Calculated properties

At the r²SCAN+rVV10 level, C11H12OS2 (P-1) shows an oxygen electric field gradient (Vzz) of 12.7 ×10²¹ V/m², an O-site field-gradient asymmetry parameter of 0.32, a magnitude of e²qQ/h at the O site of 7.84 MHz and a highest nuclear quadrupole resonance frequency of oxygen of 2.31 MHz. According to r²SCAN, AgReCl6 (R-3) has a chlorine electric field gradient (Vzz) of 14.8 ×10²¹ V/m², a Cl-site field-gradient asymmetry parameter of 0.39, a magnitude of e²qQ/h at the Cl site of 29.2 MHz and a highest nuclear quadrupole resonance frequency of chlorine of 15.0 MHz. According to r²SCAN+rVV10, CsSnSbI6 (P312) has an antimony electric field gradient (Vzz) of -0.38 ×10²¹ V/m², a Sb-site field-gradient asymmetry parameter of 0.00, a magnitude of e²qQ/h at the Sb site of 4.93 MHz, a highest nuclear quadrupole resonance frequency of antimony of 1.48 MHz, an iodine electric field gradient (Vzz) of 30.4 ×10²¹ V/m² and an I-site field-gradient asymmetry parameter of 0.98. At the r²SCAN level, Ca2Pd4Ga3 (Cmce) shows a calcium electric field gradient (Vzz) of 0.82 ×10²¹ V/m², a Ca-site field-gradient asymmetry parameter of 0.51, a magnitude of e²qQ/h at the Ca site of 0.809 MHz and a highest nuclear quadrupole resonance frequency of calcium of 0.169 MHz. At the r²SCAN+rVV10 level, Ba4Bi2S (I4/mmm) shows a bismuth electric field gradient (Vzz) of -32.2 ×10²¹ V/m², a Bi-site field-gradient asymmetry parameter of 0.00, a magnitude of e²qQ/h at the Bi site of 328 MHz, a highest nuclear quadrupole resonance frequency of bismuth of 54.7 MHz, a sulfur electric field gradient (Vzz) of 4.98 ×10²¹ V/m² and a S-site field-gradient asymmetry parameter of 0.00. At the r²SCAN+rVV10 level, Y2GeSb (Cmcm) shows a germanium electric field gradient (Vzz) of -11.2 ×10²¹ V/m², a Ge-site field-gradient asymmetry parameter of 0.16, a magnitude of e²qQ/h at the Ge site of 53.3 MHz, a highest nuclear quadrupole resonance frequency of germanium of 8.87 MHz, an antimony electric field gradient (Vzz) of 1.16 ×10²¹ V/m² and a Sb-site field-gradient asymmetry parameter of 0.27. At the r²SCAN level, Zr2ZnC (R-3m) shows a zirconium electric field gradient (Vzz) of 5.52 ×10²¹ V/m², a Zr-site field-gradient asymmetry parameter of 0.00, a magnitude of e²qQ/h at the Zr site of 23.5 MHz, a highest nuclear quadrupole resonance frequency of zirconium of 7.04 MHz, a zinc electric field gradient (Vzz) of -7.61 ×10²¹ V/m² and a Zn-site field-gradient asymmetry parameter of 0.00. At the r²SCAN level, BaRu2Ge2B (P4/mmm) shows a barium electric field gradient (Vzz) of -8.52 ×10²¹ V/m², a Ba-site field-gradient asymmetry parameter of 0.00, a magnitude of e²qQ/h at the Ba site of 48.6 MHz, a highest nuclear quadrupole resonance frequency of barium of 24.3 MHz, a ruthenium electric field gradient (Vzz) of -3.75 ×10²¹ V/m² and a Ru-site field-gradient asymmetry parameter of 0.87. According to r²SCAN, Y6Sc2Ag (P4_2/mnm) has a scandium electric field gradient (Vzz) of 0.88 ×10²¹ V/m², a Sc-site field-gradient asymmetry parameter of 0.66, a magnitude of e²qQ/h at the Sc site of 4.66 MHz, a highest nuclear quadrupole resonance frequency of scandium of 0.953 MHz, a silver electric field gradient (Vzz) of 1.21 ×10²¹ V/m² and an Ag-site field-gradient asymmetry parameter of 0.59. At the r²SCAN level, TiFe6Ga (P4/mmm) shows a titanium electric field gradient (Vzz) of -1.58 ×10²¹ V/m², a Ti-site field-gradient asymmetry parameter of 0.00, a magnitude of e²qQ/h at the Ti site of 9.44 MHz, a highest nuclear quadrupole resonance frequency of titanium of 2.02 MHz, a gallium electric field gradient (Vzz) of -0.11 ×10²¹ V/m² and a Ga-site field-gradient asymmetry parameter of 0.00. At the r²SCAN level, YPdIn (Pnma) shows an indium electric field gradient (Vzz) of 10.1 ×10²¹ V/m², an In-site field-gradient asymmetry parameter of 0.63, a magnitude of e²qQ/h at the In site of 189 MHz and a highest nuclear quadrupole resonance frequency of indium of 30.4 MHz. At the r²SCAN level, BaMg4Ge3 (P4/mmm) shows a barium electric field gradient (Vzz) of 7.18 ×10²¹ V/m², a Ba-site field-gradient asymmetry parameter of 0.00, a magnitude of e²qQ/h at the Ba site of 41.0 MHz, a highest nuclear quadrupole resonance frequency of barium of 20.5 MHz, a magnesium electric field gradient (Vzz) of 0.24 ×10²¹ V/m² and a Mg-site field-gradient asymmetry parameter of 0.68. At the r²SCAN level, La2NiIrGa (P4/nmm) shows a nickel electric field gradient (Vzz) of -0.36 ×10²¹ V/m², a Ni-site field-gradient asymmetry parameter of 0.00, a magnitude of e²qQ/h at the Ni site of 1.40 MHz, a highest nuclear quadrupole resonance frequency of nickel of 0.699 MHz, a gallium electric field gradient (Vzz) of 3.65 ×10²¹ V/m² and a Ga-site field-gradient asymmetry parameter of 0.00. At the r²SCAN level, ordered K1.5Na0.5HfS3 (C2/m) shows a sodium electric field gradient (Vzz) of 0.32 ×10²¹ V/m², a Na-site field-gradient asymmetry parameter of 0.39, a magnitude of e²qQ/h at the Na site of 0.809 MHz, a highest nuclear quadrupole resonance frequency of sodium of 0.415 MHz, a hafnium electric field gradient (Vzz) of 0.63 ×10²¹ V/m² and a Hf-site field-gradient asymmetry parameter of 0.22. According to r²SCAN, PrNi2Sn2 (I4/mmm) has a nickel electric field gradient (Vzz) of 0.10 ×10²¹ V/m², a Ni-site field-gradient asymmetry parameter of 0.00, a magnitude of e²qQ/h at the Ni site of 0.384 MHz, a highest nuclear quadrupole resonance frequency of nickel of 0.192 MHz, a tin electric field gradient (Vzz) of 13.3 ×10²¹ V/m² and a Sn-site field-gradient asymmetry parameter of 0.00. According to r²SCAN+U, ZnMnSnO4 (P4122) has a zinc electric field gradient (Vzz) of 1.92 ×10²¹ V/m², a Zn-site field-gradient asymmetry parameter of 0.84, a magnitude of e²qQ/h at the Zn site of 5.65 MHz, a highest nuclear quadrupole resonance frequency of zinc of 1.53 MHz, a manganese electric field gradient (Vzz) of 1.73 ×10²¹ V/m² and a Mn-site field-gradient asymmetry parameter of 0.83.